DFT (PBEsol) gives zinc-doped anatase TiO2 (8 f.u. cell, 1 Ti → Zn, 1 additional Zn inserted interstitially) (most favorable arrangement found, no external stress) (remark: the same calculation in r2SCAN+rVV10 missed its lab check; functionals give different forms of the rutile cell; these methods wrongly put other TiO2 phases below rutile) a total energy with respect to the rutile phase of -42.0 meV per formula unit.
DFT (PBEsol) predicts that (Mg, Sb) co-doped TiO2 in the α-PbO2 structure (2 Mg and 4 Sb on Ti sites per 12 f.u.) (most favorable arrangement found, no external stress) (remark: the same calculation in r2SCAN+rVV10 missed its lab check; these methods wrongly put other TiO2 phases below rutile; the α-PbO2-type cell's phonons weren't tested) has a total energy with respect to the rutile phase of 11.4 meV per formula unit.
DFT (PBEsol) predicts that α-PbO2-type TiO2 with 1 W for Ti and 2 N for O in 16 formula units (lowest arrangement found, stress-free) (remark: the same calculation in r2SCAN+rVV10 missed its lab check; these methods wrongly put other TiO2 phases below rutile; the α-PbO2-type cell's phonons weren't tested) has a total energy with respect to the rutile phase of -15.6 meV per formula unit.
r2SCAN+rVV10 gives an α-PbO2-type TiO2 supercell (16 formula units) containing 1 Lu_Ti and 1 F_O substitutional defects (most favorable arrangement found, no external stress) (remark: this method missed its lab check; the rutile cell can't hold a distortion that may lower it; these methods wrongly put other TiO2 phases below rutile; the α-PbO2-type cell's phonons weren't tested) a total energy with respect to the rutile phase of -31.0 meV per formula unit.